The (110) surface of Au4Nb (I4/m, tetragonal) (d_slab = 9.0 Å) was studied in HSE, where its density of states N(E) averaged over approximately E_F ± 0.2 eV equals 0.427 states/eV per atom.
Within GGA-PBEsol, the (100) surface of AuNbHf (P4/nmm, tetragonal) (d_slab = 6.8 Å) is found to have a density of states N(E) averaged over approximately E_F ± 0.2 eV of 1.085 states/eV per atom.
Within v2-sregTM, the (100) surface of Ni3PtCr (C2/m, monoclinic) (d_slab = 19.0 Å) is found to have a density of states N(E) averaged over approximately E_F ± 0.2 eV of 1.496 states/eV per atom.
ordered LaAs0.5Sb0.5 (P4/mmm, tetragonal) was studied in r2SCAN+D3(BJ)-ATM, where its density of states N(E) averaged over approximately E_F ± 0.2 eV equals 0.056 states/eV per atom.
NiPt2Fe3 (P4/mmm, tetragonal) was studied in HSE, where its density of states N(E) averaged over approximately E_F ± 0.2 eV equals 0.505 states/eV per atom, its degree of spin polarisation around E_F equals -59.43 % and its largest single-site spin moment (m_max) equals 3.462 Bohr magnetons.
The (10-11) surface of Nb7Rh6 (R-3m) (13.3 Å film) was studied in DFT-LDA, where its density of states N(E) averaged over approximately E_F ± 0.2 eV equals 1.101 states/eV per atom.
The (100) surface of Nb2TaC3 (P4/nmm, tetragonal) (d_slab = 7.9 Å) was studied in HISS+SOC (remark: doubtful), where its density of states N(E) averaged over approximately E_F ± 0.2 eV equals 0.226 states/eV per atom.
Cu5Ni4Co (C2/m, monoclinic) was studied in GGA-PBEsol, where its density of states N(E) averaged over approximately E_F ± 0.2 eV equals 1.022 states/eV per atom, its degree of spin polarisation around E_F equals -61.55 % and its largest single-site spin moment (m_max) equals 1.692 Bohr magnetons.
Within optB88-vdW, ZrHf2C3 (I4/mmm, tetragonal) is found to have a density of states N(E) averaged over approximately E_F ± 0.2 eV of 0.133 states/eV per atom.
The (001) surface of TiW2 (I4/mmm) (14.2 Å film) was studied in GGA-PBEsol, where its density of states N(E) averaged over approximately E_F ± 0.2 eV equals 1.254 states/eV per atom.
Within GGA-PBEsol, the (110) surface of IrMoZrHf (F-43m, cubic) (d_slab = 11.5 Å) is found to have a density of states N(E) averaged over approximately E_F ± 0.2 eV of 0.982 states/eV per atom.
A (010) thin film of SnAg5Au6 (thickness ≈ 9 Å, indexed as {11-20} in the underlying hexagonal cell, Li substituted for the outermost Ag) was studied in r²SCAN, where its density of states N(E) averaged over approximately E_F ± 0.2 eV equals 0.333 states/eV per atom.
Within GGA-PBEsol, the (110) surface of Ag2Ta3 (I4/mmm, tetragonal) (d_slab = 4.7 Å) (remark: doubtful) is found to have a density of states N(E) averaged over approximately E_F ± 0.2 eV of 0.745 states/eV per atom.
The (101) surface of LaGa6 (P4/nbm) (7.1 Å film) was studied in HSE, where its density of states N(E) averaged over approximately E_F ± 0.2 eV equals 0.306 states/eV per atom.
The (001) surface of Zr2TiN2 (C2/m) (11.3 Å film) was studied in optB88-vdW, where its density of states N(E) averaged over approximately E_F ± 0.2 eV equals 0.581 states/eV per atom.
Within HSE, Bi2NdLi3 (P-3m1, trigonal) is found to have a density of states N(E) averaged over approximately E_F ± 0.2 eV of 0.625 states/eV per atom, a degree of spin polarisation around E_F of 72.54 % and a largest single-site spin moment (m_max) of 3.483 Bohr magnetons.
The (11-20) surface of AlAuHf (P6_3/mmc, hexagonal) (d_slab = 6.7 Å) was studied in r²SCAN, where its density of states N(E) averaged over approximately E_F ± 0.2 eV equals 0.763 states/eV per atom.
Within r²SCAN, a (010) thin film of Y6C2NTe3 (thickness ≈ 11 Å, indexed as {11-20} in the underlying hexagonal cell, S substituted for the outermost Te) is found to have a density of states N(E) averaged over approximately E_F ± 0.2 eV of 0.452 states/eV per atom.
Within HSE06+D3(BJ), a nanosheet of TiHf2Te6 (C2/m, monoclinic) (1L) is found to have a density of states N(E) averaged over approximately E_F ± 0.2 eV of 0.204 states/eV per atom.
Within BEEF-vdW, AlPt5 (C2/m, monoclinic) is found to have a density of states N(E) averaged over approximately E_F ± 0.2 eV of 0.817 states/eV per atom.
The (110) surface of Hf2InB2 (Cmmm) (12.1 Å film) was studied in HSE, where its density of states N(E) averaged over approximately E_F ± 0.2 eV equals 0.261 states/eV per atom.
The (010) surface of IrAl3 (Pnma) (11.5 Å film) was studied in GGA-PBEsol, where its density of states N(E) averaged over approximately E_F ± 0.2 eV equals 0.350 states/eV per atom.
Within WC, AlTi3O (Cmcm, orthorhombic) is found to have a density of states N(E) averaged over approximately E_F ± 0.2 eV of 0.599 states/eV per atom.
The (10-10) surface of Al2Rh (P-62m, hexagonal) (d_slab = 18.4 Å) was studied in r2SCAN+SOC, where its density of states N(E) averaged over approximately E_F ± 0.2 eV equals 0.349 states/eV per atom.
The (110) surface of La2Mg (P4/mmm, tetragonal) (d_slab = 10.6 Å) was studied in GGA-PBEsol, where its density of states N(E) averaged over approximately E_F ± 0.2 eV equals 1.397 states/eV per atom.
The (110) surface of PtRhGe (F-43m, cubic) (d_slab = 4.1 Å) was studied in DFT-LDA, where its density of states N(E) averaged over approximately E_F ± 0.2 eV equals 1.141 states/eV per atom.
Within r²SCAN, the (11-20) surface of NbTa2HfN4 (P3m1, trigonal) (d_slab = 6.0 Å) is found to have a density of states N(E) averaged over approximately E_F ± 0.2 eV of 0.497 states/eV per atom.
Within r²SCAN, the (10-10) surface of NiCo5Fe6 (P-3m1, trigonal) (d_slab = 10.3 Å) is found to have a density of states N(E) averaged over approximately E_F ± 0.2 eV of 0.555 states/eV per atom and a degree of spin polarisation around E_F of -53.02 %.
Within GGA-PBEsol, TiVLiSe4 (Cm, monoclinic) is found to have a density of states N(E) averaged over approximately E_F ± 0.2 eV of 0.508 states/eV per atom, a degree of spin polarisation around E_F of 39.98 %, a Hill shear modulus of 25.72 GPa, a VRH-averaged elastic modulus E of 63.13 GPa, a largest single-site spin moment (m_max) of 1.381 Bohr magnetons and a Poisson's ratio (Hill) of 0.227.
Within HSE, the (10-10) surface of Cu2RhSc3 (P-3m1, trigonal) (d_slab = 7.8 Å) is found to have a density of states N(E) averaged over approximately E_F ± 0.2 eV of 0.651 states/eV per atom.
The (100) surface of NiRhYB2C (I-4m2, tetragonal) (d_slab = 7.2 Å) was studied in r²SCAN, where its density of states N(E) averaged over approximately E_F ± 0.2 eV equals 0.307 states/eV per atom.
Within HSE, the (11-20) surface of Ni2PdCo (R3m, rhombohedral) (d_slab = 3.8 Å) (remark: doubtful: the run may have ended in a false, metastable or unconverged electronic or spin state) is found to have a density of states N(E) averaged over approximately E_F ± 0.2 eV of 0.244 states/eV per atom, a degree of spin polarisation around E_F of 11.28 % and a largest single-site spin moment (m_max) of 2.271 Bohr magnetons.